Simulation summary

B2GP-PLYP-D3(BJ)//ωB97X-D3(BJ) run on gas-phase electron-impact dissociative ionization e + GaH(NH2)2 → Ga(NH2)2⁺ + H + 2e (remark: not checked against measurements) finished: thermochemical threshold at 0 K = 10.08 eV
DFT (r2SCAN) run on amorphous In-Ga-Zn oxide (In:Ga:Zn = 3:1:2), O atom (bonded to 1 Ga and 3 Zn; 2.97 Å from the defect) at an O vacancy (charge 0; the missing O was bonded to 1 In, 1 Ga and 2 Zn; nearest metals In at 1.4 Å, Zn at 1.8 Å, Zn at 2.6 Å, Ga at 3.0 Å and Ga at 3.6 Å) (remark: not checked against measurements; a learned potential made the glass; with the core hole its sign may differ) finished: O 1s binding energy shift without final-state effects, relative to the O average in the defect-free film = -0.10 eV, initial-state contribution to the O 1s binding energy shift, referenced to the same atom with no defect present = 0.12 eV
DD-PBE0 run on doubly H-occupied O vacancy in amorphous indium gallium zinc oxide (In:Ga:Zn = 2:3:1), mean over sites, Fermi level at the conduction band minimum, against ½O2 and ½H2 (remark: a learned potential made the glass; not checked against measurements) finished: formation energy in charge state +2 = 3.85 eV, formation energy in charge state 0 = 3.99 eV
r2SCAN on r2SCAN+rVV10 geometries run on α-quartz SiO2(10-10) with 7.6 vicinal silanols per nm², C atom (in C3H9Si; bonded to 3 H and Si; one of 3 alike) of the adsorbed product of the step O-H* + SiMe3(NMe2) → O-SiMe3* + HNMe2, coverage 0.76 per nm² (remark: the product may have lower forms) finished: ground-state q_Bader(C) = -0.79 e, Bader charge on core-ionised C, counting the hole's positive charge = -1.43 e, number of electrons gained by the adsorbate on core-hole formation from Bader analysis, which overestimates the charge transfer = 0.08, range (max − min) of C 1s shifts over like atoms in the initial-state approximation = 0.18 eV
B2GP-PLYP-D3(BJ)//ωB97X-D3(BJ) run on gas-phase dissociation tBuOH → OtBu + H, parent molecule: tert-butanol (remark: not checked against measurements) finished: 0 K bond dissociation energy = 4.42 eV
r2SCAN-D4 on a saddle from the learned potential OrbMol-v2 run on homogeneous gas reaction ZrCl4 + SiF2 → Zr(SiClF2)Cl3 (bond insertion) (remark: not checked against measurements; DFT didn't confirm this saddle) finished: electronic energy of the transition state for step 2 of 2 on the singlet pathway relative to the separated reactants = -49.0 kJ mol⁻¹
DFT (r2SCAN) run on wurtzite zinc oxide [P63mc, #186], diffusion of O-site N via O vacancies, path: the lowest for long-range travel within one plane, charge +1 (remark: a rival form or path lies close; not checked against measurements) finished: lowest principal value of the elastic dipole difference, saddle point minus orientation-averaged ground state (positive = expansive) = -4.5 eV, intermediate principal component of the activation elastic dipole, saddle point minus orientation-averaged ground state (positive if it expands the crystal) = 0.4 eV, highest principal value of the activation elastic dipole tensor (saddle point minus orientation-averaged ground state, positive for expansion) = 5.2 eV
RPBE on r2SCAN+rVV10 geometries run on isolated Fe atom on unsupported graphene with a carbon divacancy (remark: not checked against measurements; may not be converged; leaving the opening costs more) finished: barrier to cross the sheet from its landing position = 0.24 eV
transition-state theory on HSE06-D3(BJ)//r2SCAN+rVV10 run on hydroxylated m-ZrO2(-111) with 4.5 bridging OH/nm², reaction [C4H9S]* + MoCl5 → Cl* + [C4H9S]MoCl4 at a full inhibitor layer of butanethiol (bound by BuSH + OH* → C4H9S* + H2O; 3.0 per nm²), less one molecule per cell,, 1.33 nm² cell, gas at 10 Pa (remark: not checked against measurements; in the adsorbed product the ligand only bridges to the surface; with estimated vibrations) finished: −kB d ln k_des/d(1/T) of the gaseous product at 400 °C = 2.12 eV, log10(k_des/s⁻¹) of the gaseous product at 400 °C = 3.7
DD-RSH-CAM run on 3C-silicon carbide, substitutional La on the Si site (La_{Si}) (remark: less sure for a partly filled d or f shell; this method missed its lab check) finished: donor level (+1/0) above Ev = 0.87 eV, donor level (+1/0) below Ec = 1.58 eV, acceptor level (0/−1) above Ev = 1.48 eV, acceptor level (0/−1) below Ec = 0.96 eV
transition-state theory on optB88-vdW//r2SCAN+rVV10 run on clean TiN(100), tricarbonyl(trimethylenemethane)ruthenium adsorbed on a full inhibitor layer of HCOOH (bound by HCOOH → CHO2* + ½ H2; 5.6 per nm²), less one molecule per cell,, 1.78 nm² cell, gas at 10 Pa (remark: not checked against measurements; with estimated vibrations) finished: log10(θ) at adsorption-desorption equilibrium for the intact molecule, 250 °C, reactions ignored = -4.6
DFT (r2SCAN) run on InGaZnO4 [P2/m], vacancy of In, with its cations ordered, on the In site with 6 O neighbours at a mean 2.19 Å, net spin 2 μB at charge -1 and 1 μB at charge -2 (remark: one charge is never the lowest (negative U); such values missed their lab check) finished: effective phonon energy at charge -1, -1/-2 configuration coordinate = 21 meV, reorganization energy in charge state -2, from the optimized geometry of charge state -1 = 0.39 eV, SHR in charge state -2, from the geometry of charge state -1 = 8.6, effective phonon energy at charge -2, -1/-2 configuration coordinate = 26 meV, emission FWHM at 0 K for electron capture in charge state -1 = 0.36 eV